Simulation summary

compound	space group	case	method	remark	result	observed
La2AsTe	R3m	-	optB88-vdW	-	DOS within ~0.4 eV of E_F 0.539 states/eV per atom	-
Hf2Ta3Nb2C7	I4mm	-	PBEsol	-	compression modulus 309 GPa	-
Zr2TiZn3	-	(101) film, about 12 Å thick ({310} on the underlying cubic axes), with Mg for the outermost Zn	r2SCAN	doubtful: the cells may be in different spin or electronic states, so their differences needn't come from the stated change	DOS within ~0.2 eV of E_F 0.494 states/eV per atom	-
WAlO4	C2/m	Re substituting for Al, 1 in 8	r²SCAN+D3(BJ)-ATM	doubtful	total magnetization of the cell 2.08 Bohr magnetons	-
Na4H8InBO8Cl2	P-4m2	-	SevenNet-l3i5 (machine-learned potential)	-	compression modulus 33 GPa	-
Pd2GeSi(100) surface	P21	14.8 Å slab	HSE03	doubtful: it includes the strain energy of another functional's geometry	surface energy per unit area 0.66 J/m²	-
chalcopyrite AgInS2	I-42d	-	HSE06	-	computed largest E_g near the Fermi energy 1.467 eV; computed energy gap between occupied and unoccupied states 1.467 eV	band gap 1.9 eV (chalcopyrite, direct, at unspecified low temperature, electroreflectance)
La3PSe2	Immm	-	PET-OMat-S (machine-learned potential)	without LO-TO splitting	highest-frequency Γ mode without LO–TO splitting 252 1/cm	-